{"formula": "monoclinic Ba2Mn2PO3F7", "sg": "P21/c", "xc": "r2SCAN+U", "electron band mass [m_0]": 0.53}
{"formula": "BaPdO3", "sg": "R-3m", "xc": "r2SCAN", "electron band mass [m_0]": 1.50}
{"formula": "monoclinic LiAu2F8", "sg": "C2/m", "xc": "r2SCAN+rVV10", "electron band mass [m_0]": 4.10}
{"formula": "monoclinic Cs3Pm2TmTe6", "sg": "C2/m", "xc": "r2SCAN+rVV10", "electron band mass [m_0]": 0.47}